First-principles data

Task: estimate the HSE06 result for a selenium–vacancy defect pair (Se_Si–V_Si) in diamond cubic Si (charge +1, spin 1/2, about Cs symmetry, nucleus: Si with 4 Si at 2.34 to 2.38 Å, 5.92 Å from the atom with the most spin, mean of 2 alike) (remark: the isotropic part lacks core polarization).
Answer: A_iso(²⁹Si) -18.0 MHz and ²⁹Si anisotropic hyperfine parameter b (with A∥ = a + 2b) -3.28 MHz

Task: estimate the DD-PBE0 on HSE06 geometries result for a carbon–vacancy defect pair (C_Si–V_N) in beta-Si3N4 (P63/m, no. 176) (charge 0, spin 1/2, on the N site with 3 Si at a mean 1.73 Å, about Cs symmetry, nucleus: Si with 4 N at 1.73 to 1.74 Å, 5.17 Å from the atom with the most spin, mean of 2 alike) (remark: the isotropic part lacks core polarization).
Answer: A_iso(²⁹Si) -5.43 MHz and ²⁹Si anisotropic hyperfine parameter b (with A∥ = a + 2b) -0.36 MHz

Q: What does PBEsol on HSE06 geometries give for aluminum replacing silicon (Al_Si) in low quartz (SiO2) (charge +1, spin 1, about C2 symmetry, nucleus: Si with 4 O at 1.60 to 1.61 Å, 3.73 Å from the atom with the most spin, mean of 2 alike) (remark: HSE06, which gave the structure, may spread the hole too far; the isotropic part lacks core polarization)?
A: The A_iso(²⁹Si) is 2.98 MHz and the ²⁹Si anisotropic hyperfine parameter b (with A∥ = a + 2b) is -0.29 MHz.

Task: estimate the DD-PBE0 on HSE06 geometries result for a fluorine–oxygen defect pair (F_i–O_i) in 4H-SiC (P63mc, no. 186) (4H polytype, charge 0, spin 1/2, about Cs symmetry, nucleus: Si with 4 C at 1.85 to 1.89 Å, 1.85 Å from the atom with the most spin, mean of 2 alike) (remark: this charge is never the stable one; the isotropic part lacks core polarization).
Answer: A_iso(²⁹Si) 8.22 MHz and ²⁹Si anisotropic hyperfine parameter b (with A∥ = a + 2b) -1.04 MHz

Task: estimate the PBEsol on HSE06 geometries result for an aluminum–vacancy defect pair (Al_Si–V_N) in sinoite (Si2N2O) (charge -1, spin 1/2, about C1 symmetry, nucleus: Si with 1 O at 1.65 Å and 2 N at 1.74 to 1.76 Å, with the most spin) (remark: the isotropic part lacks core polarization).
Answer: A_iso(²⁹Si) -667 MHz and ²⁹Si anisotropic hyperfine parameter b (with A∥ = a + 2b) -33.7 MHz